1. NiO (Fm-3m): r2SCANh total magnetic moment per atom 0.00 μB per atom
2. Mg2Al2S5 (P-3m1): r2SCAN+rVV10 κL along a at 300 K (BTE, r2SCAN) 15.39 W m-1 K-1, phonon thermal conductivity along b at 300 K from r²SCAN Boltzmann transport calculations 15.39 W m-1 K-1, κL,c(300 K) from DFT (r2SCAN) + phonon BTE 1.46 W m-1 K-1, thermal-conductivity-weighted median phonon mean free path at 300 K from r2SCAN BTE calculations 29.8 nm, isotope-pure κph at T = 300 K, averaged over directions (BTE, r2SCAN) 10.89 W m-1 K-1, four-phonon contribution to the total scattering rate of heat-carrying phonons at 300 K (BTE, r2SCAN) 6.2 %
3. ilmenite-type manganese metagermanate (R-3, No. 148): r2SCAN+U ρ_calc 5.57 g/cm³, energy above the convex hull of competing phases -11 meV/atom [experimental value: MnGeO3 (orthopyroxene (enstatite type), Pbca): density = 4.777 g/cm³ (X-ray lattice constants)]
4. Ir6TiHf (P4/mmm, No. 123), (111) surface plane: r²SCAN workfunction 4.63 eV
5. wurtzite-stannite Cu2ZnGeS4 (Pmn21), (110) surface: r²SCAN surface energy γ 0.34 J m-2
6. Ni8Mo (I4/mmm, No. 139), wavelength: 633, thickness: 10: PBEsol b* color value (+ yellow, − blue) 2, CIELAB chroma C*ab 2, solar absorptance of a flat surface 28 %, T_vis (daylight, 10 nm thick film) 13 %, hyperbolic bandwidth 0.00 eV, polarization contrast in reflectance at 633 nm 3 points
7. Ho3S4 (Cmmm, No. 65): r2SCAN with the coupling to phonons linear specific heat coefficient at the r2SCAN level 4.49 mJ/(mol K²)
8. Zr5Sb3S (P6_3/mcm, No. 193): r²SCAN enthalpy of formation -1.06 eV per atom